First-principles data

With GFN1-xTB (tight binding), we obtain for ordered Si$_{0.5}$Ge$_{0.25}$Sn$_{0.25}$ (space group P$\bar{4}$m2) (-1.5% biaxial strain parallel to (001)) a volume of 25 Å³ per atom.
With HSE06, we obtain for ordered Sc$_{0.5}$In$_{0.5}$N (space group P4/mmm) (-1% biaxial strain parallel to (001)) a theoretical smallest direct gap of 2.240 eV.